Simulation summary

- molybdic oxide (P6_3), +2.4% biaxial strain parallel to (10-10): GGA-PBEsol static εr 16; vs experimental value: unstrained MoO3 (Pnma): static permittivity 17 (at 1 kHz)
- InBN2 (P-4m2): GGA-PBEsol (remark: doubtful) static εr 18
- CsLuSe2 (P63/mmc): r²SCAN static εr 11
- SnHfSiGeO7 (P1), -1.2% uniaxial strain along [001]: r²SCAN static εr 21
- CsAcO2 (P63/mmc): DFT-LDA static εr 18
- MgCaLi2Br4Cl2 (P1), uniaxial [010] strain of +2%, laterally clamped: r²SCAN static εr 9
- α-potassium hydrogen fluoride (I4/mcm): r²SCAN static εr 6
- Rb2TeCl4I2 (I4/m): GGA-PBEsol static εr 8